Simulation summary

Compound & Space group & Functional & Remark & ΔHf [eV/atom] \\
\hline
K3O4F & I4/mmm & HSE06 hybrid DFT & - & -1.04 \\
Zr2VS3Se3 & P3m1, #156 & HSE06 hybrid DFT & doubtful: it includes the strain energy of another functional's geometry & -1.36 \\
B4NP2As & R3m & DFT (PBEsol) & - & -0.16 \\
Sn2Pb3Se2Te3 & R3m & r2SCAN+rVV10 & - & -0.47 \\
ZrHfLa2O7 & Cm, #8 & r2SCAN+D3(BJ)-ATM & - & -3.68 \\
Mo4Ta2C3N3 & P3m1, #156 & r2SCAN+SOC & - & -0.44 \\
VAg3Se4 & P-43m, #215 & optB88-vdW & - & -0.26 \\
Hg4ZnSe2Te3 & I-4m2, #119 & MACE-MPA-0 (machine-learned potential) & - & -0.25 \\